Crystal; Space group; Method; avg. distance from Nb to its 6 NNs [Å]
monoclinic Nb3Zr2N5; C2/m, monoclinic; PBE; 2.245
orthorhombic Hf2Zr4TiNbO16; Imm2, orthorhombic; PBEsol; 2.016